Compound  Space group  System  Theory  Remark  Result
the aqueous cleavage of the Si-N bond of Si(NH2)2F-NHSiH3 (a cluster model of silicon nitride) by HF2⁻  -  2 further explicit waters, etchant at 1 mol/L, associative path  LC-ωPBE-D3(BJ)/SMD//B3LYP-D4  this method missed its lab check  Gibbs free energy change for forming the third intermediate (adduct) from the isolated reactants at 25 °C -11.0 kJ/mol; free energy of the adduct INT4 relative to the isolated reactants at 25 °C 15.5 kJ/mol; Gibbs energy of the hydrogen-transfer transition state TS5 referenced to infinitely separated reactants at 25 °C 23.5 kJ/mol; Gibbs free energy of the fifth intermediate (adduct) relative to the separated reactants at 25 °C 23.3 kJ/mol; G$_{rel}$ of the 6th TS (Si–N bond scission, T = 25 °C, zero at separated reactants) 27.9 kJ/mol; Gibbs free energy change from the separated reactants to the product complex at 25 °C -43.5 kJ/mol
α2-Au$_{3}$Zn  -  r2SCAN-relaxed structure, c < b < a  r²SCAN + Boltzmann transport with a constant mean free path  not checked against measurements  transverse orbital magnetoresistance Δρ/ρ at Bλ = 100 T nm (averaged over three axes) 6.5 %; transverse orbital magnetoresistance Δρ/ρ at Bλ = 1000 T nm (averaged over three axes) 120 %; orbital LMR at B × MFP = 100 T nm (mean of three axes) 3.3 %; orbital LMR at B × MFP = 1000 T nm (mean of three axes) 43 %
diamond cubic Si  Fd$\bar{3}$m, #227  $\mathrm{B_{i}}$, charge +1, C3v symmetry, atom: the defect's B, with 5 Si as neighbours  r²SCAN  -  largest wavenumber from the one-atom partial Hessian (rest of the lattice frozen) 675 cm-1; second-highest vibrational wavenumber from the single-atom partial Hessian (all other atoms frozen) 396 cm-1; Einstein wavenumber along the softest principal axis (all other atoms fixed) 395 cm-1
gas-phase reaction BiH2(OiPr) → BiH3 + Me2CO  -  -  transition-state theory on PBE0-D3(BJ)  not checked against measurements  log10 k∞ (s⁻¹) at 200 °C -7.5; log10 k∞ (s⁻¹) at 300 °C -3.9; log10 k∞ (s⁻¹) at 400 °C -1.3
NH$_{2}$/NH-terminated amorphous Si$_{3}$N$_{4}$ (4.3 NH$_{2}$/nm², 4.3 NH/nm²)  -  reaction [C2F3O2]* + Ru(EtCp)2 → EtCp* + [C2F3O2]Ru(EtCp) (Ru(EtCp)2 = bis(ethylcyclopentadienyl)ruthenium) at a full inhibitor layer of CF3COOH (bound by CF3COOH + NH2* → C2O2F3* + NH3; 3.4 per nm²), simulation cell cross-section 1.16 nm²  rev-vdW-DF2//r²SCAN+rVV10  not checked against measurements; a structure isn't fully relaxed; from a constrained structure, not a true saddle; its edge-sharing tetrahedra may be unusually reactive; one patch of a glass that a learned potential made; other bonds change too; the slab has a lower form  E$_{TS}$ − E(separated reactants) 5.20 eV; E$_{a}$ from the adsorbed state 5.77 eV
phosphosilicate glass (P/Si molar ratio 0.125, simulated as Si$_{32}$P$_{4}$O$_{74}$)  -  one Ne atom, most stable site in a single supercell, center 2.96 Å from the nearest unperturbed host atom, shortest guest–host distance d(Ne–O) = 2.96 Å  rev-vdW-DF2 on r²SCAN+rVV10 geometries  not checked against measurements; the glass is a bond-switching model  incorporation energy relative to the isolated gas species (negative if bound) -0.11 eV
CH$_{2}$C(O)CCO* dissociation to CHC(O)CCO* + H* at the (211) surface of iridium  -  -  RPBE//rev-vdW-DF2  -  intrinsic activation energy of the surface step, from the adsorbed reactant 0.47 eV
gaseous Al(iPr)Cl  -  name: chloro(isopropyl)aluminium  B2GP-PLYP-D3(BJ)//ωB97X-D3(BJ)  -  adiabatic IP 6.73 eV
one gallium atom on an unsupported 1T-phase SnS$_{2}$ monolayer with one sulfur vacancy on the upper side  -  at the transition state for crossing the sheet  r²SCAN+rVV10  -  out-of-plane position relative to the sheet center plane 0.75 Å; net Bader charge of Ga 0.31 e; Hirshfeld-partitioned spin magnetization on Ga 0.05 μB; total spin moment of the cell 1 μB; d$_{min}$(Ga–Sn) 2.48 Å; deformation energy of the sheet 1.58 eV
the reaction Ta(N(CH3)2)2(NH2)* → Ta(N(CH3)2)2* + NH2* on N-terminated ε-TaN(10-11)  -  -  rev-vdW-DF2  this method missed its lab check  intrinsic activation energy of the surface step, from the adsorbed reactant 0.73 eV
gaseous La(OH)3  -  name: trihydroxolanthanum  B2GP-PLYP-D3(BJ)//ωB97X-D3(BJ)  not checked against measurements  IP_vert 10.10 eV; adiabatic IP 9.25 eV; VEA 0.19 eV; adiabatic electron affinity 0.30 eV; vertical detachment energy (VDE) of the anion 0.44 eV
gas-phase dissociative ionization e⁻ + GaMe2(OiPr) → GaMe2 + OiPr⁺ (rearranged) + 2 e⁻  -  -  ωB97M-V//ωB97X-D3(BJ)  not checked against measurements  reaction threshold energy from thermochemistry at 0 K 9.67 eV
nitrogen vacancy (V_N) in the vicinity of the Al$_{2}$O$_{3}$/GaN(0001) interface  -  4.1 Å into the GaN from interface 1, the Ga face, (0001), of GaN against Al2O3, total charge +2, reaction: H in the N vacancy → the vacancy + H on a nearby anion  HSE06 + transition-state theory with a kT/h prefactor  one path at one site in one model; not checked against measurements  log10 of the zero-point-energy-corrected forward reaction frequency in Hz (s⁻¹) at 125 °C -16.4; log10 of the zero-point-energy-corrected forward reaction frequency in Hz (s⁻¹) at 400 °C -4.2
tetragonal P42/nmc Hf$_{0.5}$Zr$_{0.5}$O$_{2}$ with Ge substituting 6.25% of the cations  -  coherent with the (001) plane of the polar phase at 0% biaxial strain, in its own most stable orientation, one SQS supercell (Hf$_{15}$Zr$_{15}$Ge$_{2}$O$_{64}$)  HSE06 on r²SCAN+rVV10 geometries  the same calculation in r2SCAN+rVV10 missed its lab check; the tetragonal cell is distorted, and is tetragonal only on average  energy above the polar Pca2_1 film 1.3 meV per formula unit
isolated Mo adatom on Ta(110) with 25% Zn in the top layer  -  -  r²SCAN+rVV10  the added element's arrangement is assumed  nearest Ta neighbor distance in the transition-state geometry of the most favorable hop 2.39 Å; h$_{TS}$ of the easiest hop (zero at the clean surface's outermost atom) 1.74 Å; QTAIM (Bader) charge at the saddle point of the lowest-barrier hop -0.26 e; Hirshfeld spin moment (absolute value) of the diffusing adatom at the top of the lowest hopping barrier 1.95 μB
gaseous SiCl2(NHtBu)  -  name: (tert-butylamido)dichlorosilicon  PBE0-D3(BJ)//ωB97X-D3(BJ)  not checked against measurements  IP_vert 7.97 eV; adiabatic IP 6.71 eV; VEA 1.06 eV; adiabatic electron affinity 2.09 eV; vertical detachment energy (VDE) of the anion 3.04 eV
Ru  P6$_{3}$/mmc, #194  $\mathrm{B_{Ru}}$  LAK + defect scattering theory  -  Tr(Δρ$_{0}$)/(3c) (c → 0) 7.74 μΩ cm per at.%
gas-phase ion-pair formation e⁻ + SnMe3Br → SnMe3⁺ + Br⁻ + e⁻  -  -  PBE0-D3(BJ)//ωB97X-D3(BJ)  not checked against measurements  reaction threshold energy from thermochemistry at 0 K 6.73 eV
sapphire (Al$_{2}$O$_{3}$)  -  $\mathrm{La_{Al}}$, charge +2, spin 1, about C1 symmetry, nucleus: O with 4 Al at 1.86 to 1.99 Å, 2.57 Å from the atom with the most spin  HSE  -  isotropic ¹⁷O hyperfine constant A$_{iso}$ -2.35 MHz; electron–nuclear dipolar coupling constant T for ¹⁷O (A∥ = A$_{iso}$ + 2T) -3.10 MHz; ¹⁷O nuclear quadrupole coupling e²Qq/h 2.04 MHz; EFG asymmetry parameter η 0.58; ∫(ρ↑ − ρ↓) dV over the atom's Voronoi cell 0.033 electrons; s-orbital spin population in the atom's PAW sphere 0.001 electrons
low-density amorphous InGaZnO$_{4}$ (5.24 g/cm³)  -  O atom (bonded to 1 In, 1 Ga and 2 Zn; 3.55 Å from the defect) at an O vacancy (charge +2; the missing O was bonded to 1 Ga and 2 Zn; nearest metals Zn at 2.1 Å, Zn at 3.1 Å, Zn at 3.3 Å, Zn at 3.4 Å and In at 3.4 Å)  r²SCAN  such values missed their lab check; a learned potential made the glass; includes a lasting rearrangement of the glass  NQCC C_Q for ¹⁷O 4.39 MHz; EFG asymmetry parameter η 0.67
adsorbed GeCl$_{4}$ on bare W(110)  -  coverage 0.88 per nm², reacted: split into GeCl (on W) and 3 × Cl (on W), 3 Ge-Cl bonds opened  r²SCAN+rVV10  -  non-local dispersion part of the adsorption energy -0.79 eV
gas-phase dissociative ionization e⁻ + Zn(OH)(dmap) → Zn(OH)⁺ + dmap + 2 e⁻  -  dmap: 1-dimethylamino-2-propoxo  r²SCAN-D4//ωB97X-D3(BJ)  not checked against measurements  reaction threshold energy from thermochemistry at 0 K 12.75 eV
wz-GaN:Zn,Mo with 12.5% Zn and 4.17% Mo as percentages of all cation sites  -  fully relaxed, single Ga$_{40}$Zn$_{6}$Mo$_{2}$N$_{48}$ SQS  HSE  not checked against measurements  c-axis longitudinal acoustic velocity with piezoelectric stiffening 7.58 km/s
monoclinic HfO$_{2}$  P2$_{1}$/c, #14  $\mathrm{Ni_{i}}$, charge +1, spin 1/2, about Ci symmetry, nucleus: Ni with 4 O at 1.98 to 1.99 Å and 2 Hf at 2.47 to 2.48 Å, part of the defect and with the most spin  PBEsol on HSE06 geometries  -  ∫(ρ↑ − ρ↓) dV over the atom's Voronoi cell 0.795 electrons